Computed values

Ba2Pt5Pd5 [Cmmm, #65], -0.75% biaxial strain in the (001) plane
functional: DFT-PBEsol
V/N: 18.5 A^3/atom